formula; system; method; remark; result
O3 on the bare dimer-reconstructed (100) surface of diamond, (2×1) with symmetric dimers; molecular adsorption, coverage 0.99 nm⁻²; r2SCAN+rVV10; a lower magnetic state wasn't used; "total Bader charge summed over the adsorbate atoms, net of nuclear charge -1.18 e; change in vacuum level on adsorption 0.31 eV"
4H-SiC; B_C–Ge_Si center, 4H polytype, charge -1, on the C site with 4 Si at 1.89 Å and the Si site with 4 C at 1.89 to 1.90 Å, atom: B with 3 Si at 1.90 Å and 1 Ge at 1.95 Å, part of the defect; r2SCAN; -; QTAIM atomic charge of B in the ground state -2.16 e